{"compound": "a shorted capacitor of polar (Pca21) Hf0.5Zr0.5O2 (001) between Ti-ended TiN(111) electrodes", "system": "8 cation planes thick, ordered alloy, rock-salt TiN strained to fit the film, abrupt single-domain model, polarization counted from cubic fluorite, polarized from bottom to top, with one O vacancy between cation planes 6 and 7 from the bottom, on a site that is threefold in the bulk, one per 79 Å², neutral cell, planes counted from the interface that the polarization points away from", "method": "r2SCAN+rVV10", "remark": "not checked against measurements; the film became distorted at an interface", "shift of the local bands in cation layer 1 caused by the defect, measured from the Fermi energy [eV]": 0.00, "shift of the local bands in cation layer 2 caused by the defect, measured from the Fermi energy [eV]": 0.00, "shift of the local bands in cation layer 3 caused by the defect, measured from the Fermi energy [eV]": 0.01, "shift of the local bands in cation layer 4 caused by the defect, measured from the Fermi energy [eV]": 0.02, "shift of the local bands in cation layer 5 caused by the defect, measured from the Fermi energy [eV]": 0.03, "shift of the local bands in cation layer 6 caused by the defect, measured from the Fermi energy [eV]": 0.05}
{"compound": "ferroelectric orthorhombic (Pca2_1) Hf₀.₅Zr₀.₅O₂(001) sandwiched between short-circuited Si-terminated MoSi₂(001) electrodes", "system": "8 cation planes thick, ordered alloy, tetragonal MoSi2 strained to fit the film, abrupt single-domain model, polarization counted from cubic fluorite, polarized from bottom to top, with one O moved from the film's outermost layer into the electrode at the top interface, one per 53 Å², neutral cell, planes counted from the interface that the polarization points away from", "method": "r2SCAN+rVV10", "remark": "not checked against measurements", "shift of the local bands in cation layer 1 caused by the defect, measured from the Fermi energy [eV]": -0.11, "shift of the local bands in cation layer 2 caused by the defect, measured from the Fermi energy [eV]": -0.22, "shift of the local bands in cation layer 3 caused by the defect, measured from the Fermi energy [eV]": -0.33, "shift of the local bands in cation layer 4 caused by the defect, measured from the Fermi energy [eV]": -0.43, "shift of the local bands in cation layer 5 caused by the defect, measured from the Fermi energy [eV]": -0.52, "shift of the local bands in cation layer 6 caused by the defect, measured from the Fermi energy [eV]": -0.60}
{"compound": "ferroelectric orthorhombic (Pca2_1) Hf₀.₅Zr₀.₅O₂(001) sandwiched between short-circuited Co-terminated CoSi₂(001) electrodes", "system": "8 cation planes thick, ordered alloy, fluorite-type CoSi2 strained to fit the film, abrupt single-domain model, polarization counted from cubic fluorite, polarized from bottom to top, with one O vacancy in the outermost layer at the top interface, one per 53 Å², neutral cell, planes counted from the interface that the polarization points away from", "method": "r2SCAN+rVV10", "remark": "not checked against measurements; the electrode is strained by up to 5.1%", "shift of the local bands in cation layer 1 caused by the defect, measured from the Fermi energy [eV]": -0.04, "shift of the local bands in cation layer 2 caused by the defect, measured from the Fermi energy [eV]": -0.07, "shift of the local bands in cation layer 3 caused by the defect, measured from the Fermi energy [eV]": -0.10, "shift of the local bands in cation layer 4 caused by the defect, measured from the Fermi energy [eV]": -0.12, "shift of the local bands in cation layer 5 caused by the defect, measured from the Fermi energy [eV]": -0.14, "shift of the local bands in cation layer 6 caused by the defect, measured from the Fermi energy [eV]": -0.15}
{"compound": "shorted FeCAP made of (111)-oriented Pca21 Hf₀.₅Zr₀.₅O₂ and Ru(0001) electrodes", "system": "6 cation planes thick, ordered alloy, hcp Ru strained to fit the film, abrupt single-domain model, polarization counted from cubic fluorite, polarized from bottom to top, with one O vacancy just under cation plane 6 from the bottom (by its place in the cubic fluorite), on a site that is threefold in the bulk, one per 45 Å², neutral cell, planes counted from the interface that the polarization points away from", "method": "r2SCAN+rVV10", "remark": "not checked against measurements", "shift of the local bands in cation layer 1 caused by the defect, measured from the Fermi energy [eV]": -0.07, "shift of the local bands in cation layer 2 caused by the defect, measured from the Fermi energy [eV]": -0.19, "shift of the local bands in cation layer 3 caused by the defect, measured from the Fermi energy [eV]": -0.33, "shift of the local bands in cation layer 4 caused by the defect, measured from the Fermi energy [eV]": -0.43, "shift of the local bands in cation layer 5 caused by the defect, measured from the Fermi energy [eV]": -0.52, "shift of the local bands in cation layer 6 caused by the defect, measured from the Fermi energy [eV]": 0.02}
{"compound": "shorted thin-film capacitor of wurtzite-structured Al₀.₆₇Sc₀.₃₃N(0001) with Si-terminated CoSi₂(111) as top and bottom electrodes", "system": "8 cation planes thick, ordered alloy with zigzag chains of the rarer cation, fluorite-type CoSi2 strained to fit the film, abrupt single-domain model, polarized from bottom to top, with one N moved from the film's outermost layer into the electrode at the bottom interface, one per 83 Å², neutral cell, planes counted from the interface that the polarization points away from", "method": "r2SCAN+rVV10", "remark": "not checked against measurements; an electrode reconstructed", "shift of the local bands in cation layer 1 caused by the defect, measured from the Fermi energy [eV]": -0.12, "shift of the local bands in cation layer 2 caused by the defect, measured from the Fermi energy [eV]": -0.08, "shift of the local bands in cation layer 3 caused by the defect, measured from the Fermi energy [eV]": -0.07, "shift of the local bands in cation layer 4 caused by the defect, measured from the Fermi energy [eV]": -0.06, "shift of the local bands in cation layer 5 caused by the defect, measured from the Fermi energy [eV]": -0.04, "shift of the local bands in cation layer 6 caused by the defect, measured from the Fermi energy [eV]": -0.03}
{"compound": "a shorted capacitor of polar (Pca21) Hf0.5Zr0.5O2 (001) between Mo(110) electrodes", "system": "8 cation planes thick, ordered alloy, bcc Mo strained to fit the film, abrupt single-domain model, polarization counted from cubic fluorite, polarized from bottom to top, with one O vacancy between cation planes 1 and 2 from the bottom, on a site that is threefold in the bulk, one per 79 Å², neutral cell, planes counted from the interface that the polarization points away from", "method": "r2SCAN+rVV10", "remark": "not checked against measurements", "shift of the local bands in cation layer 1 caused by the defect, measured from the Fermi energy [eV]": -0.13, "shift of the local bands in cation layer 2 caused by the defect, measured from the Fermi energy [eV]": -0.29, "shift of the local bands in cation layer 3 caused by the defect, measured from the Fermi energy [eV]": -0.23, "shift of the local bands in cation layer 4 caused by the defect, measured from the Fermi energy [eV]": -0.16, "shift of the local bands in cation layer 5 caused by the defect, measured from the Fermi energy [eV]": -0.12, "shift of the local bands in cation layer 6 caused by the defect, measured from the Fermi energy [eV]": -0.08}
{"compound": "shorted FeCAP made of (111)-oriented Pca21 HfO₂ and Ru(0001) electrodes", "system": "6 cation planes thick, hcp Ru strained to fit the film, abrupt single-domain model, polarization counted from cubic fluorite, polarized from bottom to top, with one O vacancy just above cation plane 1 from the bottom (by its place in the cubic fluorite), on a site that is fourfold in the bulk, one per 45 Å², neutral cell, planes counted from the interface that the polarization points away from", "method": "r2SCAN+rVV10", "remark": "not checked against measurements", "shift of the local bands in cation layer 1 caused by the defect, measured from the Fermi energy [eV]": 0.27, "shift of the local bands in cation layer 2 caused by the defect, measured from the Fermi energy [eV]": -0.21, "shift of the local bands in cation layer 3 caused by the defect, measured from the Fermi energy [eV]": -0.13, "shift of the local bands in cation layer 4 caused by the defect, measured from the Fermi energy [eV]": -0.06, "shift of the local bands in cation layer 5 caused by the defect, measured from the Fermi energy [eV]": -0.02, "shift of the local bands in cation layer 6 caused by the defect, measured from the Fermi energy [eV]": 0.00}
{"compound": "short-circuited IrAl(110)/Hf₀.₅Zr₀.₅O₂(001)/IrAl(110) capacitor with a ferroelectric Pca2_1 film", "system": "8 cation planes thick, ordered alloy, CsCl-type IrAl strained to fit the film, abrupt single-domain model, polarization counted from cubic fluorite, polarized from bottom to top, with one O moved from the film's outermost layer into the electrode at the bottom interface, one per 79 Å², neutral cell, planes counted from the interface that the polarization points away from", "method": "r2SCAN+rVV10", "remark": "not checked against measurements", "shift of the local bands in cation layer 1 caused by the defect, measured from the Fermi energy [eV]": -0.26, "shift of the local bands in cation layer 2 caused by the defect, measured from the Fermi energy [eV]": -0.27, "shift of the local bands in cation layer 3 caused by the defect, measured from the Fermi energy [eV]": -0.24, "shift of the local bands in cation layer 4 caused by the defect, measured from the Fermi energy [eV]": -0.19, "shift of the local bands in cation layer 5 caused by the defect, measured from the Fermi energy [eV]": -0.15, "shift of the local bands in cation layer 6 caused by the defect, measured from the Fermi energy [eV]": -0.12}
{"compound": "FE Hf₀.₅Zr₀.₅O₂(111) (Pca2_1) between (111)-oriented rhodium plates with no voltage across them", "system": "6 cation planes thick, ordered alloy, fcc Rh strained to fit the film, abrupt single-domain model, polarization counted from cubic fluorite, polarized from bottom to top, with one O vacancy just above cation plane 1 from the bottom (by its place in the cubic fluorite), on a site that is fourfold in the bulk, one per 45 Å², neutral cell, planes counted from the interface that the polarization points away from", "method": "r2SCAN+rVV10", "remark": "not checked against measurements", "shift of the local bands in cation layer 1 caused by the defect, measured from the Fermi energy [eV]": 0.15, "shift of the local bands in cation layer 2 caused by the defect, measured from the Fermi energy [eV]": -0.29, "shift of the local bands in cation layer 3 caused by the defect, measured from the Fermi energy [eV]": -0.21, "shift of the local bands in cation layer 4 caused by the defect, measured from the Fermi energy [eV]": -0.12, "shift of the local bands in cation layer 5 caused by the defect, measured from the Fermi energy [eV]": -0.06, "shift of the local bands in cation layer 6 caused by the defect, measured from the Fermi energy [eV]": -0.01}
{"compound": "shorted FeCAP made of (001)-oriented Pca21 Hf₀.₅Zr₀.₅O₂ and Pt(110) electrodes", "system": "8 cation planes thick, ordered alloy, fcc Pt strained to fit the film, abrupt single-domain model, polarization counted from cubic fluorite, polarized from bottom to top, with one O moved from the film's outermost layer into the electrode at the bottom interface, one per 79 Å², neutral cell, planes counted from the interface that the polarization points away from", "method": "r2SCAN+rVV10", "remark": "not checked against measurements; the electrode is strained by up to 5.7%; an electrode reconstructed; the defect is spread over several sites", "shift of the local bands in cation layer 1 caused by the defect, measured from the Fermi energy [eV]": -0.10, "shift of the local bands in cation layer 2 caused by the defect, measured from the Fermi energy [eV]": -0.04, "shift of the local bands in cation layer 3 caused by the defect, measured from the Fermi energy [eV]": -0.04, "shift of the local bands in cation layer 4 caused by the defect, measured from the Fermi energy [eV]": -0.03, "shift of the local bands in cation layer 5 caused by the defect, measured from the Fermi energy [eV]": -0.03, "shift of the local bands in cation layer 6 caused by the defect, measured from the Fermi energy [eV]": -0.02}